First-principles data

| Crystal | Space group | Theory | ΔH_mix relative to LuScSi2O7 (C2) and LuScGe2O7 (C2) [meV per atom] |
|---|---|---|---|
| ScLuSiGeO7 | P1 | DFT (PBEsol) | 6.342 |